Calculated properties

formula; symmetry; method; density [g/cc]; ΔE vs. competing phases [meV atom⁻¹]; atomisation energy per atom [eV atom⁻¹]
orthorhombic TlMn8Sr8Na7H48; #44; r²SCAN; 3.17; 11; 2.58
cubic Ag3Ge5P6; #217; r²SCAN; 5.21; -12; 3.50